Computed values

optB88-vdW gives TiMoSiC₃ (space group P3m1) a cell volume per atom of 12.2 Å3/atom. PET-OMat-S (machine-learned potential) gives Y2VCu3 (space group R-3m) (remark: without LO-TO splitting) a highest Γ-point phonon frequency of 216 1/cm.